DFT results

At the r2SCAN meta-GGA level, AlSn2Zr6 [P-62m, hexagonal] shows a resistivity × MFP, worst axis of 48.1 ×10⁻¹⁶ Ω m². According to r2SCAN meta-GGA, Co4InGe6 [I-42m] has a resistivity × MFP, worst axis of 30.5 ×10⁻¹⁶ Ω m². According to r2SCAN meta-GGA, Ca3Ir2C [C2/c] has a resistivity × MFP, worst axis of 60.1 ×10⁻¹⁶ Ω m². According to r2SCAN meta-GGA, Fe4MnSi3 [Amm2, orthorhombic] has a resistivity × MFP, worst axis of 25.4 ×10⁻¹⁶ Ω m² and a transport spin polarisation of 53 %. According to r2SCAN meta-GGA, Ca6Pd2Al [Immm] has a resistivity × MFP, worst axis of 55.8 ×10⁻¹⁶ Ω m² and a transport spin polarisation of -15 %. According to r²SCAN+rVV10, AsLa6S3Se2 [C2/m, monoclinic] has a resistivity × MFP, worst axis of 26.1 ×10⁻¹⁶ Ω m². According to r2SCAN meta-GGA, TaW5 [C2/m, monoclinic] has a resistivity × MFP, worst axis of 12.0 ×10⁻¹⁶ Ω m². At the r2SCAN meta-GGA level, Cu4Ni5 [I4/mmm, tetragonal] shows a resistivity × MFP, worst axis of 8.15 ×10⁻¹⁶ Ω m² and a transport spin polarisation of 63 %. At the r2SCAN meta-GGA level, Mn2Pd5Au [Pbam] shows a resistivity × MFP, worst axis of 12.4 ×10⁻¹⁶ Ω m² and a transport spin polarisation of 37 %. At the r2SCAN meta-GGA level, P4Ru6Zr [P-6m2, hexagonal] shows a resistivity × MFP, worst axis of 36.1 ×10⁻¹⁶ Ω m². According to r²SCAN+rVV10, NbRhTe5 [Cmcm, orthorhombic] has a resistivity × MFP, worst axis of 53.6 ×10⁻¹⁶ Ω m². At the r2SCAN meta-GGA level, ordered V2Ge0.5Si0.5C [P-6m2, hexagonal] shows a resistivity × MFP, worst axis of 14.7 ×10⁻¹⁶ Ω m². According to r2SCAN meta-GGA, Ir2PtTi3 [Cmmm, orthorhombic] has a resistivity × MFP, worst axis of 10.0 ×10⁻¹⁶ Ω m². At the r2SCAN meta-GGA level, Au3CuY4 [Pmm2, orthorhombic] shows a resistivity × MFP, worst axis of 21.8 ×10⁻¹⁶ Ω m². According to r2SCAN meta-GGA, CoGa5Ti [P4/mmm, tetragonal] has a resistivity × MFP, worst axis of 21.5 ×10⁻¹⁶ Ω m². At the r2SCAN meta-GGA level, Au6Ca3Ge4Mg [Imm2, orthorhombic] shows a resistivity × MFP, worst axis of 44.4 ×10⁻¹⁶ Ω m².